formula & functional & remark & result \\
\hline
Ta(110) on Ta2O5(111) (B-type pentoxide structure) & r2SCAN+rVV10 & - & interfacial separation 1.31 angstrom \\
tetragonal TiAl$_3$ (101) on a rhombohedral LaCuO$_2$ (01-12) substrate & r2SCAN+rVV10 with HSE06 band edges & this method failed a lab check: a barrier's change between two metals on one substrate & n-type barrier height 1.16 eV; p-type barrier height 2.65 eV \\